Simulation summary

Task: estimate the rev-vdW-DF2 result for ZnCdSn2P2As2 (space group C2) (remark: doubtful: it includes the strain energy of another functional's geometry).
Answer: formation energy referenced to the I212121 phases of CdSnPAs and ZnSnPAs 5.652 meV per atom